Task: estimate the HSE06@PBE result for double perovskite Ba2MgWO6 [Fm-3m] (+1.6% biaxial strain in the (001) plane).
Answer: computed bandgap energy 4.58 eV

Q: What does PBE give for Ga5AlP3As3 [Pmm2, #25]?
A: The computed bandgap energy is 1.30 eV.

Q: What does optB88-vdW give for PtPdSe4 [P2_1/c, #14] (under biaxial strain of +1% in the (001) plane) (remark: doubtful: the gap is so narrow that the bands may be crossed or inverted)?
A: The computed bandgap energy is 0.12 eV.

Task: estimate the HSE06@PBE result for Ba2ZrPbO6 [P4/mmm, #123].
Answer: computed bandgap energy 1.64 eV

Task: estimate the PBEsol result for In4Ga3Sb7 [R3m, #160] (ordered R3m structure with 29% unlike-atom pairs).
Answer: computed bandgap energy 0.00 eV

Task: estimate the PBE result for HfRuPtSi2 [I-4m2].
Answer: computed bandgap energy 0.00 eV

Task: estimate the HSE06@PBE result for Ag2TaNbO6 [R3] (+1.5% biaxial strain in the (0001) plane).
Answer: computed bandgap energy 3.83 eV

Q: What does HSE06@PBE give for C2Si [P3m1, #156]?
A: The computed bandgap energy is 2.23 eV.

Q: What does rev-vdW-DF2 give for PbGeBiAs [R3m] (+0.75% biaxial strain in the (10-10) plane)?
A: The computed bandgap energy is 0.00 eV.

Task: estimate the LDA result for Sn4S2SeTe [Pm, #6] (under biaxial strain of -1% in the (100) plane).
Answer: computed bandgap energy 0.33 eV

Task: estimate the PBEsol result for MgCdZn2S4 [P3m1, #156] (uniaxial [0001] strain of -1%) (remark: doubtful: the cell isn't fully relaxed).
Answer: computed bandgap energy 1.50 eV

Task: estimate the HSE06 result for GeSi5 [P3m1, #156].
Answer: computed bandgap energy 1.16 eV